Calculated properties

We ran r2SCAN on tetragonal SrAgO₂ (space group No. 123) and found that its ρ × λ (worst axis) is 775 ×10⁻¹⁶ Ω m².
We ran r2SCAN on La3Ir2Al4 (space group C2/m) and found that its ρ × λ (worst axis) is 30.0 ×10⁻¹⁶ Ω m².
We ran r2SCAN on Mg5Hf (space group P4/mmm) and found that its ρ × λ (worst axis) is 23.4 ×10⁻¹⁶ Ω m².
We ran r2SCAN on tetragonal KRuRhAs₂ (space group No. 119) and found that its ρ × λ (worst axis) is 120 ×10⁻¹⁶ Ω m².
When monoclinic Ba₆Pt₂HI₃ (space group No. 12) is calculated with r2SCAN+rVV10, the ρ × λ (worst axis) is 59.0 ×10⁻¹⁶ Ω m².
When triclinic Mg₂In₂Bi₃ (space group No. 2) is calculated with r2SCAN+rVV10, the ρ × λ (worst axis) is 73.1 ×10⁻¹⁶ Ω m².
When Nb2W3B2 (space group C2/m) is calculated with r2SCAN, the ρ × λ (worst axis) is 20.1 ×10⁻¹⁶ Ω m².
We ran r2SCAN on hexagonal Rh₂Sn₃ (space group No. 194) and found that its ρ × λ (worst axis) is 26.0 ×10⁻¹⁶ Ω m².
When tetragonal Sc₂MgZrN (space group No. 123) is calculated with r2SCAN, the ρ × λ (worst axis) is 27.0 ×10⁻¹⁶ Ω m².
We ran r2SCAN on Sc5TiRu6 (space group Immm) and found that its ρ × λ (worst axis) is 9.19 ×10⁻¹⁶ Ω m².
We ran r2SCAN on tetragonal Ti₂NbIr (space group No. 131) and found that its ρ × λ (worst axis) is 14.6 ×10⁻¹⁶ Ω m².
When monoclinic Ca₂PtP₂ (space group No. 12) is calculated with r2SCAN, the ρ × λ (worst axis) is 225 ×10⁻¹⁶ Ω m².
When tetragonal ZrCo₂Ga₅ (space group No. 139) is calculated with r2SCAN, the ρ × λ (worst axis) is 25.5 ×10⁻¹⁶ Ω m² and the spin polarization P of the electric current is 19 %.
When monoclinic PdAsSe₄ (space group No. 10) is calculated with r2SCAN+rVV10, the ρ × λ (worst axis) is 32.1 ×10⁻¹⁶ Ω m².
We ran r2SCAN+rVV10 on Zr5P2Te4 (space group R-3m) and found that its ρ × λ (worst axis) is 159 ×10⁻¹⁶ Ω m².
We ran r2SCAN on Mn8Ru (space group I4/mmm) and found that its ρ × λ (worst axis) is 40.5 ×10⁻¹⁶ Ω m² and its spin polarization P of the electric current is 42 %.
When monoclinic CaLa₃C (space group No. 14) is calculated with r2SCAN, the ρ × λ (worst axis) is 74.6 ×10⁻¹⁶ Ω m² and the spin polarization P of the electric current is 56 %.
We ran r2SCAN on La2AuGa3Al4 (space group P-4m2) and found that its ρ × λ (worst axis) is 84.1 ×10⁻¹⁶ Ω m².
We ran r2SCAN on monoclinic LaPt₂In₂ (space group No. 11) and found that its ρ × λ (worst axis) is 80.0 ×10⁻¹⁶ Ω m².
We ran r2SCAN on Ca2Mg5Zn2Al (space group P4/mbm) and found that its ρ × λ (worst axis) is 17.0 ×10⁻¹⁶ Ω m².
When VCrB3 (space group Cmcm) is calculated with r2SCAN, the ρ × λ (worst axis) is 27.6 ×10⁻¹⁶ Ω m².
When hexagonal TiAuSn (space group No. 186) is calculated with r2SCAN, the ρ × λ (worst axis) is 89.6 ×10⁻¹⁶ Ω m².
We ran r2SCAN on tetragonal YAuIn₅ (space group No. 123) and found that its ρ × λ (worst axis) is 18.1 ×10⁻¹⁶ Ω m².
We ran r2SCAN on VMnPd2 (space group P4/mmm) and found that its ρ × λ (worst axis) is 13.4 ×10⁻¹⁶ Ω m² and its spin polarization P of the electric current is -22 %.
When monoclinic La₄BBr₅ (space group No. 12) is calculated with r2SCAN+rVV10, the ρ × λ (worst axis) is 155 ×10⁻¹⁶ Ω m².
When orthorhombic MgZrIn (space group No. 38) is calculated with r2SCAN, the ρ × λ (worst axis) is 35.3 ×10⁻¹⁶ Ω m².
When Rb4NaF6 (space group R-3c) is calculated with r2SCAN, the ρ × λ (worst axis) is 169 ×10⁻¹⁶ Ω m² and the spin polarization P of the electric current is -100 %.
We ran r2SCAN on tetragonal MnNiRuZn (space group No. 99) and found that its ρ × λ (worst axis) is 19.7 ×10⁻¹⁶ Ω m² and its spin polarization P of the electric current is 35 %.
We ran r2SCAN on monoclinic Y₂Zr₄Ga₃N₃ (space group No. 15) and found that its ρ × λ (worst axis) is 71.9 ×10⁻¹⁶ Ω m².
When YZnSi (space group P63/mmc) is calculated with r2SCAN, the ρ × λ (worst axis) is 18.0 ×10⁻¹⁶ Ω m².
We ran r2SCAN on tetragonal Fe₂CuGa (space group No. 139) and found that its ρ × λ (worst axis) is 10.8 ×10⁻¹⁶ Ω m² and its spin polarization P of the electric current is 61 %.
When orthorhombic PrPtAl (space group No. 62) is calculated with r2SCAN, the ρ × λ (worst axis) is 25.8 ×10⁻¹⁶ Ω m².